Relaxed structures from a DFT study of interstitial H near the interface of SiO2 on Si(111)

They can include metastable forms and reference structures, such as a clean host or a free molecule. Learned potentials proposed many of the starting structures, and made any amorphous part.

A periodic cell (H7O85Si182, net moment 1 μB), relaxed in HSE06:
274
Lattice="11.5491 0 0 0 13.3358 0 -0.2515 0.7446 30.4363" pbc="T T T"
Si 9.543 3.623 0.558
Si 7.609 0.213 0.655
Si 11.445 0.286 0.692
Si 0.028 6.909 0.738
Si 3.756 6.936 0.737
Si 1.849 10.285 0.733
Si 5.6 10.344 0.684
Si 9.586 10.267 0.674
Si 3.78 0.4 0.799
Si 1.956 3.461 0.757
Si 5.674 3.605 0.838
Si 7.616 6.862 0.854
Si 7.586 9.178 1.349
Si 7.647 2.47 1.405
Si 11.457 2.511 1.444
Si 1.85 12.528 1.449
Si 1.895 5.728 1.489
Si 9.609 5.808 1.483
Si 11.489 9.145 1.496
Si 3.75 9.159 1.518
Si 5.673 12.529 1.509
Si 9.542 12.481 1.473
Si 5.659 5.825 1.588
Si 3.818 2.509 1.769
Si 7.644 2.478 3.792
Si 11.467 2.498 3.821
Si 9.583 5.806 3.838
Si 11.473 9.148 3.844
Si 7.613 9.166 3.751
Si 1.845 12.505 3.819
Si 9.545 12.487 3.829
Si 1.87 5.782 3.851
Si 5.681 5.829 3.917
Si 3.772 9.158 3.863
Si 5.688 12.503 3.861
Si 3.788 2.494 4.055
Si 9.552 1.373 4.616
Si 7.637 4.704 4.6
Si 11.486 4.7 4.648
Si 1.847 8.022 4.613
Si 9.529 8.046 4.592
Si 5.709 8.067 4.633
Si 3.758 11.388 4.635
Si 7.618 11.37 4.604
Si 11.472 11.379 4.611
Si 1.819 1.369 4.666
Si 5.741 1.371 4.677
Si 3.774 4.728 4.731
Si 1.828 1.364 7.021
Si 5.724 1.365 7.019
Si 9.548 1.372 6.977
Si 7.634 4.712 6.958
Si 11.481 4.707 6.996
Si 1.85 8.033 6.966
Si 9.539 8.044 6.964
Si 5.708 8.061 6.988
Si 3.765 11.382 6.995
Si 7.626 11.367 6.966
Si 11.468 11.377 6.968
Si 3.776 4.72 7.055
Si 7.637 0.243 7.777
Si 11.451 0.248 7.792
Si 3.774 0.267 7.789
Si 1.844 3.593 7.792
Si 5.721 3.599 7.764
Si 9.545 3.599 7.751
Si 7.62 6.932 7.769
Si 11.47 6.937 7.756
Si 3.778 6.95 7.779
Si 1.833 10.254 7.751
Si 5.698 10.278 7.776
Si 9.548 10.263 7.765
Si 1.848 3.596 10.137
Si 5.728 3.598 10.106
Si 9.543 3.605 10.097
Si -0.067 6.938 10.115
Si 3.778 6.939 10.123
Si 7.619 6.936 10.134
Si 1.826 10.246 10.105
Si 5.7 10.275 10.133
Si 9.551 10.267 10.13
Si 7.626 13.579 10.128
Si 11.447 13.582 10.148
Si 3.773 0.266 10.154
Si 3.797 2.515 10.892
Si 7.64 2.467 10.888
Si 11.45 2.487 10.879
Si 1.857 5.821 10.91
Si 5.688 5.809 10.908
Si 9.557 5.83 10.883
Si 11.456 9.143 10.945
Si 3.761 9.162 10.883
Si 7.628 9.166 10.917
Si 1.834 12.46 10.89
Si 5.699 12.488 10.945
Si 9.522 12.477 10.963
Si -0.099 2.492 13.216
Si 3.812 2.541 13.238
Si 7.652 2.462 13.235
Si 9.574 5.835 13.229
Si 3.754 9.161 13.222
Si 1.826 12.444 13.236
Si 1.87 5.819 13.269
Si 5.682 5.796 13.265
Si -0.106 9.133 13.321
Si 7.633 9.169 13.277
Si 5.695 12.49 13.313
Si 9.497 12.485 13.334
Si 1.869 1.377 13.816
Si 7.656 4.696 13.931
Si 5.686 8.044 13.94
Si 5.706 1.403 14.04
Si -0.064 4.706 14.015
Si 3.758 11.363 14.05
Si 9.563 1.386 14.109
Si 1.859 8.036 14.051
Si 9.504 8.015 14.131
Si 11.423 11.371 14.068
Si 3.761 4.729 14.174
Si 7.581 11.355 14.186
Si 1.904 1.36 16.098
Si 7.684 4.66 16.243
Si 5.681 8.041 16.253
Si 5.704 1.415 16.394
Si -0.031 4.717 16.36
Si 1.873 8.037 16.404
Si 3.724 11.351 16.409
Si 11.366 11.364 16.424
Si 9.596 1.407 16.498
Si 9.466 7.95 16.526
Si 3.762 4.734 16.613
Si 7.537 11.333 16.602
Si 3.762 13.607 16.976
Si 1.803 3.458 17.137
Si 1.75 10.272 17.108
Si 0.062 13.624 17.056
Si 5.789 3.65 17.155
Si 9.607 3.676 17.224
Si 7.438 6.792 17.152
Si -0.05 6.928 17.167
Si 7.605 13.64 17.177
Si 3.845 7.045 17.298
Si 5.553 10.148 17.274
Si 9.477 10.17 17.304
O 0.561 0.457 18.628
O 1.517 3.001 18.712
O 6.908 6.472 18.704
O 1.624 10.293 18.737
O 7.455 0.523 18.801
O 6.122 3.889 18.761
O 9.723 3.901 18.861
O 4.137 7.417 18.903
O 5.274 9.803 18.882
O 9.532 9.975 18.95
Si 1.236 1.626 19.523
Si 0.172 6.803 19.495
Si 6.557 5.18 19.647
Si 4.551 8.695 19.848
H 1.217 5.819 19.856
H 4.482 12.585 19.921
O 10.266 6.251 20.043
O 0.614 8.258 20.111
O 7.992 11.695 20.143
O 2.616 1.114 20.197
Si 9.52 4.807 20.199
Si 1.622 9.536 20.154
H 4.843 11.975 20.151
Si 8.057 13.302 20.174
O 9.574 13.802 20.341
O 7.929 4.907 20.448
Si 8.905 10.386 20.381
O 3.155 9.173 20.503
O 0.197 1.871 20.73
O 5.317 5.379 20.679
O 7.986 9.238 21.037
O 5.54 8.47 21.135
O 1.134 10.606 21.248
O 7.238 0.53 21.41
Si 10.684 0.876 21.432
O 10.07 10.686 21.433
O 10.121 4.121 21.51
O 4.794 1.433 21.558
Si 3.193 1.481 21.659
O -0.133 12.867 21.928
Si 6.723 9.14 22.043
Si -0.106 11.259 22.026
O 2.715 2.969 22.095
Si 5.203 5.505 22.289
Si 6.051 0.891 22.398
O 1.413 6.827 22.592
O 6.318 10.6 22.608
O 10.069 1.756 22.651
O 6.655 6.075 22.682
O 3.963 6.442 22.777
O 2.651 13.783 22.793
Si 10.443 3.329 22.863
H 0.629 7.23 22.964
O 5.131 4.095 23.074
O 0.433 3.465 23.23
O 5.599 12.96 23.256
O 6.6 1.991 23.427
O 7.135 8.384 23.434
Si 1.997 3.392 23.491
Si 2.569 6.339 23.617
O 0.006 10.824 23.562
Si 6.052 11.558 23.874
Si 7.05 6.878 24.008
O 9.687 3.982 24.116
O 2.467 4.8 24.058
Si 5.993 3.275 24.163
Si 2.279 0.698 24.358
O 2.353 2.286 24.613
O 8.447 6.311 24.626
O 0.767 13.585 24.645
O 7.224 4.061 24.817
O 4.829 11.048 24.787
O 2.308 10.866 24.946
O 7.336 11.756 24.855
H 9.875 13.095 24.885
O 2.371 7.132 25.024
Si 0.728 10.574 24.97
Si 8.655 4.746 25.063
O 5.825 6.624 25.057
O 0.588 9.014 25.307
O 3.32 13.242 25.303
O 5.016 2.877 25.383
Si 3.555 11.663 25.564
Si 11.134 13.064 25.623
O 0.03 11.553 26.048
Si 1.472 7.927 26.103
Si 7.539 11.979 26.45
O 9.111 4.641 26.611
Si 5.749 6.282 26.642
O 7.513 13.542 26.846
Si 5.098 3.273 26.945
O 8.94 11.302 26.903
O 10.999 13.978 26.936
O 5.81 4.724 27.049
O 0.343 7.129 26.972
O 7.052 7.044 27.168
O 2.469 8.582 27.197
O 3.77 11.466 27.158
O 4.379 6.817 27.268
O 6.366 11.253 27.257
O 3.649 3.341 27.625
O 5.931 2.143 27.728
O 8.5 2.405 27.802
O 10.946 3.152 27.81
O 10.632 9.376 27.795
O 1.587 1.789 27.932
Si 9.432 3.704 27.893
Si 7.31 1.355 27.961
Si -0.009 1.663 28.044
Si 3.765 8.088 28.027
O 4.878 9.246 28.033
Si 5.014 10.849 27.997
O 9.474 7.056 28.108
Si 10.91 7.793 28.083
Si 9.315 10.279 28.094
Si 7.98 7.637 28.308
O 8.078 9.245 28.265
Si 2.7 2.649 28.718
O 9.226 4.422 29.334
O 7.319 0.748 29.454
O 11.11 1.077 29.486
O 0.013 7.629 29.544
O 3.393 7.682 29.532
O 9.481 11.107 29.466
O 5.07 11.368 29.515
O 3.517 1.589 29.639
O 1.99 3.822 29.601
O 7.284 7.231 29.689
H 1.608 10.994 29.678
H 5.26 4.366 29.795

A periodic cell (H7O85Si182, charge -1), relaxed in HSE06:
274
Lattice="11.5491 0 0 0 13.3358 0 -0.2515 0.7446 30.4363" pbc="T T T"
Si 9.542 3.617 0.562
Si 7.606 0.203 0.658
Si 11.444 0.28 0.703
Si 0.026 6.904 0.733
Si 3.753 6.931 0.735
Si 1.849 10.282 0.734
Si 5.599 10.339 0.687
Si 9.584 10.262 0.672
Si 3.778 0.394 0.804
Si 1.953 3.454 0.758
Si 5.674 3.603 0.834
Si 7.617 6.858 0.856
Si 7.645 2.464 1.404
Si 11.456 2.506 1.45
Si 7.585 9.174 1.353
Si 1.892 5.723 1.488
Si 9.609 5.804 1.485
Si 11.488 9.14 1.494
Si 3.749 9.153 1.52
Si 1.849 12.522 1.457
Si 5.671 12.523 1.517
Si 9.54 12.474 1.479
Si 5.658 5.822 1.586
Si 3.819 2.506 1.767
Si 7.646 2.476 3.791
Si 11.47 2.498 3.824
Si 9.586 5.806 3.84
Si 11.475 9.146 3.843
Si 7.615 9.166 3.755
Si 1.847 12.503 3.825
Si 9.547 12.485 3.834
Si 1.871 5.781 3.851
Si 5.683 5.828 3.915
Si 3.774 9.156 3.865
Si 5.69 12.502 3.869
Si 3.792 2.495 4.053
Si 9.553 1.374 4.616
Si 7.639 4.703 4.6
Si 1.849 8.022 4.616
Si 9.532 8.046 4.596
Si 5.711 8.065 4.635
Si 3.76 11.386 4.641
Si 7.62 11.369 4.61
Si 11.475 11.376 4.617
Si 1.824 1.37 4.665
Si 5.744 1.373 4.682
Si 3.777 4.728 4.731
Si 11.489 4.701 4.652
Si 1.835 1.37 7.017
Si 5.731 1.372 7.024
Si 9.554 1.378 6.975
Si 7.64 4.715 6.958
Si 11.487 4.712 6.998
Si 1.856 8.035 6.97
Si 9.544 8.047 6.967
Si 5.714 8.062 6.989
Si 3.771 11.384 6.999
Si 7.632 11.37 6.972
Si 11.473 11.377 6.974
Si 3.782 4.724 7.055
Si 7.645 0.249 7.779
Si 3.78 0.272 7.788
Si 11.459 0.255 7.784
Si 1.85 3.598 7.792
Si 5.727 3.607 7.773
Si 9.551 3.603 7.754
Si 7.625 6.933 7.772
Si 11.476 6.942 7.762
Si 3.784 6.952 7.783
Si 1.84 10.256 7.761
Si 5.703 10.279 7.779
Si 9.553 10.265 7.773
Si 7.639 0.252 10.128
Si 11.461 0.257 10.135
Si 1.858 3.606 10.135
Si 5.736 3.617 10.117
Si 9.553 3.615 10.1
Si -0.059 6.946 10.122
Si 3.789 6.944 10.127
Si 7.625 6.94 10.136
Si 1.838 10.25 10.115
Si 5.708 10.277 10.134
Si 9.556 10.27 10.139
Si 3.783 0.275 10.15
Si -0.087 2.496 10.875
Si 3.807 2.524 10.889
Si 7.649 2.478 10.889
Si 1.867 5.829 10.914
Si 5.697 5.827 10.936
Si 9.565 5.839 10.89
Si 3.775 9.162 10.895
Si 7.631 9.164 10.925
Si 1.841 12.47 10.885
Si 5.71 12.495 10.933
Si -0.084 9.152 10.954
Si 9.543 12.487 10.953
Si -0.079 2.504 13.212
Si 7.663 2.478 13.235
Si 3.825 2.554 13.233
Si 9.581 5.849 13.238
Si 3.786 9.153 13.234
Si 1.841 12.452 13.228
Si 1.882 5.831 13.273
Si 5.692 5.84 13.302
Si -0.095 9.141 13.332
Si 7.624 9.163 13.283
Si 5.713 12.492 13.293
Si 9.525 12.496 13.318
Si 1.885 1.387 13.818
Si 7.66 4.711 13.94
Si 5.721 1.408 14.021
Si -0.052 4.718 14.016
Si 3.773 11.36 14.019
Si 9.58 1.4 14.092
Si 1.875 8.048 14.057
Si 9.507 8.031 14.139
Si 5.697 8.069 14.067
Si -0.105 11.381 14.079
Si 7.614 11.362 14.141
Si 3.774 4.74 14.176
Si 1.918 1.392 16.096
Si 7.68 4.703 16.254
Si 5.718 1.413 16.365
Si -0.025 4.747 16.364
Si 1.896 8.043 16.408
Si 5.686 8.275 16.399
Si 3.74 11.376 16.352
Si 11.387 11.368 16.445
Si 9.612 1.442 16.475
Si 9.445 7.964 16.534
Si 7.546 11.357 16.521
Si 3.775 4.764 16.61
Si 0.073 13.646 17.036
Si 3.765 13.614 16.989
Si 1.811 3.487 17.133
Si 5.792 3.649 17.132
Si 7.371 6.843 17.147
Si -0.055 6.961 17.146
Si 1.793 10.282 17.097
Si 7.64 13.646 17.12
Si 9.61 3.705 17.21
Si 3.887 7.074 17.31
Si 9.461 10.201 17.277
Si 5.548 10.575 17.607
H 5.573 11.853 18.439
H 3.68 13.674 18.463
O 0.551 0.483 18.618
O 1.529 3.017 18.713
O 6.114 3.871 18.747
O 6.882 6.464 18.71
O 1.732 10.255 18.737
O 7.505 0.523 18.751
O 9.732 3.895 18.857
O 9.481 10.019 18.933
O 4.061 7.321 18.962
O 5.237 9.666 18.989
Si 1.21 1.651 19.522
Si 0.151 6.812 19.47
Si 6.546 5.161 19.633
H 1.202 5.838 19.844
Si 4.505 8.586 19.918
O 10.253 6.248 20.035
O 0.566 8.272 20.098
Si 8.043 13.31 20.144
Si 9.512 4.804 20.187
Si 1.625 9.509 20.154
O 7.949 11.707 20.197
O 2.554 1.122 20.25
O 9.567 13.781 20.339
O 7.921 4.891 20.436
Si 8.865 10.394 20.374
O 3.112 9.069 20.598
O 0.154 1.896 20.718
O 5.316 5.332 20.688
O 7.949 9.234 21.023
O 5.511 8.355 21.207
O 1.115 10.612 21.212
O 7.215 0.598 21.351
Si 10.669 0.872 21.42
O 10.046 10.679 21.425
O 10.103 4.129 21.516
O 4.762 1.42 21.559
Si 3.166 1.483 21.687
O -0.138 12.867 21.918
Si 6.703 9.087 22.043
Si -0.123 11.255 21.996
O 2.708 2.973 22.138
Si 5.201 5.47 22.291
Si 6.038 0.883 22.369
O 10.056 1.746 22.647
O 1.412 6.805 22.587
O 6.278 10.534 22.631
O 6.656 6.024 22.699
O 3.959 6.403 22.786
O 2.642 13.788 22.832
Si 10.426 3.32 22.855
H 0.62 7.21 22.938
O 5.118 4.066 23.091
O 0.413 3.463 23.237
O 5.611 12.923 23.198
O 6.575 1.953 23.44
O 7.169 8.345 23.431
Si 1.973 3.394 23.521
O 0.006 10.819 23.536
Si 2.563 6.328 23.619
Si 6.036 11.535 23.86
Si 7.053 6.847 24.009
O 9.67 3.949 24.123
O 2.439 4.801 24.098
Si 5.979 3.242 24.172
Si 2.257 0.706 24.389
O 8.44 6.276 24.644
O 2.316 2.292 24.653
O 0.745 13.582 24.661
O 7.212 4.021 24.837
O 4.81 11.07 24.796
O 7.317 11.746 24.849
Si 0.711 10.575 24.95
H 9.848 13.108 24.89
O 2.374 7.145 25.017
O 2.29 10.88 24.954
Si 8.643 4.711 25.07
O 5.822 6.613 25.06
O 0.58 9.016 25.297
O 3.298 13.253 25.34
O 5.003 2.849 25.396
Si 3.537 11.672 25.576
Si 11.108 13.056 25.626
O -0.007 11.538 26.03
Si 1.467 7.931 26.093
Si 7.52 11.971 26.441
O 9.102 4.613 26.619
Si 5.739 6.273 26.641
O 7.494 13.534 26.843
O 8.922 11.298 26.9
Si 5.089 3.26 26.952
O 0.339 7.131 26.963
O 10.983 13.954 26.953
O 5.792 4.716 27.051
O 7.04 7.03 27.176
O 2.461 8.583 27.195
O 3.754 11.46 27.17
O 4.368 6.814 27.265
O 6.351 11.246 27.255
O 3.64 3.327 27.632
O 5.929 2.142 27.744
O 8.502 2.381 27.823
O 10.944 3.134 27.816
O 10.621 9.374 27.791
O 1.58 1.768 27.937
Si 9.429 3.684 27.901
Si 7.301 1.34 27.968
Si 3.754 8.084 28.025
O 4.869 9.24 28.037
Si 5.003 10.843 28
Si -0.016 1.643 28.052
O 9.47 7.051 28.098
Si 10.905 7.791 28.075
Si 9.303 10.275 28.089
Si 7.975 7.628 28.306
O 8.069 9.237 28.259
Si 2.691 2.633 28.722
O 9.227 4.413 29.338
O 7.307 0.724 29.458
O 11.107 1.064 29.496
O 0.006 7.626 29.537
O 3.382 7.676 29.53
O 9.471 11.101 29.463
O 5.068 11.363 29.518
O 3.511 1.575 29.642
O 1.98 3.806 29.602
O 7.289 7.226 29.692
H 1.611 10.994 29.678
H 5.261 4.366 29.791

A periodic cell (H7O85Si182, charge -1), relaxed in HSE06:
274
Lattice="11.5491 0 0 0 13.3358 0 -0.2515 0.7446 30.4363" pbc="T T T"
Si 7.612 0.212 0.649
Si 9.549 3.624 0.55
Si 11.446 0.286 0.693
Si 1.962 3.457 0.745
Si 0.033 6.906 0.726
Si 3.76 6.937 0.728
Si 1.854 10.283 0.727
Si 5.606 10.34 0.686
Si 9.588 10.263 0.671
Si 3.783 0.396 0.788
Si 5.68 3.603 0.828
Si 7.624 6.86 0.848
Si 7.654 2.469 1.4
Si 11.463 2.511 1.44
Si 7.59 9.175 1.351
Si 1.853 12.526 1.443
Si 1.9 5.725 1.479
Si 9.616 5.806 1.479
Si 11.493 9.141 1.488
Si 3.754 9.156 1.518
Si 5.676 12.528 1.505
Si 9.544 12.477 1.47
Si 5.665 5.823 1.578
Si 3.824 2.506 1.758
Si 7.652 2.475 3.787
Si 11.475 2.497 3.817
Si 1.877 5.779 3.842
Si 9.591 5.804 3.834
Si 11.48 9.145 3.837
Si 7.62 9.163 3.752
Si 1.851 12.502 3.814
Si 9.551 12.484 3.826
Si 5.688 5.826 3.908
Si 3.778 9.155 3.862
Si 5.695 12.501 3.858
Si 3.795 2.49 4.046
Si 9.559 1.371 4.612
Si 7.644 4.701 4.596
Si 11.495 4.698 4.645
Si 1.853 8.018 4.609
Si 9.537 8.043 4.591
Si 5.715 8.062 4.631
Si 3.764 11.385 4.633
Si 7.624 11.367 4.602
Si 11.479 11.376 4.607
Si 1.827 1.367 4.661
Si 5.748 1.369 4.674
Si 3.781 4.724 4.724
Si 1.837 1.361 7.016
Si 5.733 1.363 7.016
Si 9.558 1.37 6.973
Si -0.057 4.705 6.992
Si 3.785 4.716 7.048
Si 7.644 4.709 6.955
Si 1.858 8.029 6.963
Si 9.548 8.041 6.962
Si 5.717 8.056 6.986
Si 3.774 11.38 6.992
Si 7.634 11.364 6.964
Si 11.477 11.374 6.964
Si 9.557 3.596 7.75
Si 1.841 10.251 7.749
Si 7.647 0.241 7.775
Si 11.46 0.246 7.79
Si 3.783 0.265 7.787
Si 1.853 3.59 7.79
Si 5.729 3.597 7.762
Si 3.786 6.945 7.775
Si 7.63 6.928 7.768
Si 11.48 6.934 7.756
Si 5.707 10.275 7.773
Si 9.557 10.261 7.763
Si 1.86 3.591 10.134
Si 5.737 3.593 10.104
Si 9.559 3.6 10.096
Si -0.055 6.935 10.115
Si 3.788 6.934 10.119
Si 7.63 6.932 10.133
Si 1.837 10.245 10.103
Si 5.71 10.273 10.13
Si 9.562 10.265 10.128
Si 7.637 13.576 10.124
Si 11.46 13.58 10.146
Si 3.784 0.264 10.152
Si -0.083 2.482 10.886
Si 3.807 2.511 10.895
Si 7.654 2.466 10.883
Si 1.869 5.815 10.908
Si 5.698 5.804 10.906
Si 9.569 5.826 10.881
Si -0.081 9.141 10.943
Si 3.772 9.157 10.879
Si 7.638 9.163 10.914
Si 1.845 12.458 10.891
Si 5.711 12.485 10.943
Si 9.533 12.475 10.961
Si -0.069 2.478 13.225
Si 3.822 2.525 13.24
Si 7.657 2.454 13.228
Si 9.586 5.83 13.228
Si 3.767 9.168 13.217
Si 1.846 12.447 13.235
Si 1.884 5.813 13.268
Si 5.691 5.792 13.263
Si -0.092 9.134 13.32
Si 7.643 9.169 13.275
Si 5.699 12.492 13.309
Si 9.509 12.482 13.333
Si 1.889 1.368 13.868
Si 7.667 4.688 13.921
Si 5.695 8.042 13.931
Si -0.05 4.697 14.01
Si 1.875 8.033 14.041
Si 5.72 1.401 14.053
Si 9.576 1.389 14.097
Si 9.516 8.013 14.123
Si -0.109 11.374 14.065
Si 3.77 11.362 14.063
Si 3.774 4.717 14.172
Si 7.588 11.358 14.18
Si 2.052 1.277 16.148
Si 7.686 4.645 16.234
Si 5.69 8.056 16.245
Si 5.62 1.354 16.395
Si 0 4.7 16.355
Si 1.892 8.052 16.392
Si 11.387 11.368 16.423
Si 3.74 11.47 16.411
Si 9.614 1.397 16.482
Si 9.478 7.946 16.519
Si 3.779 4.722 16.613
Si 7.54 11.339 16.599
Si 0.107 13.639 17.033
Si 1.832 3.41 17.113
Si 5.798 3.601 17.133
Si 7.442 6.786 17.127
Si -0.029 6.923 17.141
Si 1.8 10.298 17.078
Si 7.59 13.662 17.14
Si 9.623 3.671 17.202
Si 5.526 10.178 17.244
Si 3.859 7.042 17.279
Si 9.488 10.175 17.286
Si 3.784 13.607 17.395
O 0.518 0.469 18.635
O 1.526 3.001 18.704
O 6.134 3.874 18.742
O 6.913 6.464 18.683
O 1.646 10.288 18.712
O 7.469 0.541 18.774
O 9.73 3.9 18.846
O 4.148 7.426 18.886
O 5.255 9.828 18.86
O 9.536 9.976 18.94
Si 1.22 1.633 19.515
Si 0.176 6.809 19.469
Si 6.563 5.167 19.617
H 1.219 5.83 19.85
Si 4.547 8.714 19.823
O 10.269 6.255 20.021
O 0.607 8.266 20.096
Si 1.623 9.54 20.127
O 7.981 11.698 20.115
Si 8.043 13.306 20.145
Si 9.524 4.811 20.176
O 2.555 1.115 20.262
H 4.142 12.203 20.257
O 7.933 4.907 20.432
Si 8.906 10.401 20.36
O 9.556 13.801 20.356
O 3.147 9.159 20.5
O 0.161 1.91 20.708
O 5.326 5.372 20.66
H 4.195 11.835 20.904
O 7.993 9.259 21.042
O 5.54 8.492 21.115
O 1.13 10.615 21.22
Si 10.679 0.895 21.418
O 10.066 10.723 21.418
O 7.205 13.853 21.38
O 10.12 4.14 21.502
O 4.774 1.446 21.571
Si 3.174 1.489 21.688
O -0.117 12.893 21.914
Si 6.717 9.158 22.027
Si -0.1 11.284 21.996
O 2.714 2.98 22.137
Si 5.206 5.504 22.264
Si 6.043 0.9 22.382
O 1.416 6.815 22.577
O 6.304 10.611 22.612
O 10.074 1.769 22.652
O 6.654 6.078 22.671
O 3.964 6.439 22.759
O 2.66 13.799 22.844
Si 10.441 3.345 22.851
H 0.621 7.211 22.933
O 5.133 4.102 23.066
O 0.425 3.497 23.244
O 5.603 12.984 23.273
O 6.618 2.005 23.399
O 7.122 8.395 23.422
Si 1.986 3.41 23.519
O 0.018 10.846 23.537
Si 2.574 6.346 23.605
Si 6.047 11.574 23.873
Si 7.041 6.889 23.993
Si 5.998 3.276 24.143
O 9.675 3.994 24.103
O 2.469 4.818 24.084
Si 2.269 0.723 24.396
O 8.435 6.322 24.622
O 2.323 2.311 24.656
O 0.755 13.601 24.665
O 7.216 4.068 24.818
O 4.823 11.078 24.797
Si 0.724 10.592 24.949
O 7.336 11.755 24.855
H 9.859 13.109 24.88
O 5.818 6.637 25.048
O 2.383 7.163 25.002
O 2.304 10.892 24.951
Si 8.648 4.756 25.052
O 0.589 9.032 25.291
O 5.021 2.86 25.361
O 3.303 13.267 25.352
Si 3.548 11.684 25.577
Si 11.116 13.069 25.622
O 0.009 11.553 26.033
Si 1.478 7.946 26.083
Si 7.538 11.984 26.446
O 9.109 4.646 26.601
Si 5.74 6.28 26.628
O 7.516 13.548 26.839
Si 5.089 3.263 26.922
O 8.938 11.309 26.901
O 10.975 13.968 26.946
O 5.786 4.72 27.029
O 0.351 7.142 26.952
O 7.047 7.025 27.168
O 2.472 8.595 27.186
O 3.767 11.467 27.17
O 4.373 6.82 27.259
O 6.366 11.265 27.26
O 3.638 3.321 27.601
O 5.925 2.143 27.717
O 8.492 2.416 27.799
O 10.942 3.15 27.8
O 10.633 9.381 27.788
O 1.575 1.777 27.93
Si 9.43 3.71 27.883
Si 7.306 1.361 27.955
Si -0.022 1.659 28.042
Si 3.764 8.094 28.016
O 4.886 9.245 28.022
Si 5.016 10.849 27.997
O 9.479 7.058 28.084
Si 10.915 7.796 28.067
Si 9.313 10.278 28.085
O 8.076 9.24 28.239
Si 7.983 7.631 28.293
Si 2.696 2.638 28.705
O 9.232 4.429 29.326
O 7.316 0.751 29.447
O 11.098 1.082 29.487
O 0.013 7.624 29.529
O 3.392 7.692 29.522
O 9.473 11.098 29.462
O 5.074 11.36 29.517
O 3.517 1.581 29.627
O 1.994 3.816 29.588
O 7.301 7.233 29.682
H 1.617 10.99 29.672
H 5.269 4.362 29.784
